DFT results

[rev-vdW-DF2] the reaction MoO(OH)I2* → MoOI2* + OH* on Mo(321) (remark: this method missed its lab check; a bond is so stretched that an adsorbate may be little more than its pieces; the barrier may be far too high, as the path may not begin at the reactant's lowest pose): forward activation barrier from the adsorbed reactant = 0.42 eV
[optB88-vdW//rev-vdW-DF2] surface reaction cyclo[C(CHCH3)CHCHCHCH](ads) → cyclo[C(CHCH2)CHCHCHCH](ads) + H(ads) on Ru(0001) (remark: the same calculation in rev-vdW-DF2 missed its lab check): forward activation barrier from the adsorbed reactant = 0.66 eV, apparent activation barrier, referenced to the gas-phase reactant = -2.91 eV